Computed values

formula; case; theory; remark; F binding energy at fixed charge state q = +5 (free-atom reference, positive = bound) [eV]
N substituting for O, with F added, near the a-SiO2/a-InGaZnO4 interface; distance from interface 1 into the amorphous InGaZnO4: 6.5 Å; HISS; "one site in one model; includes a wider rearrangement of the stack; a lower state of another sort isn't counted; an unsure charge correction; not checked against measurements"; 0.22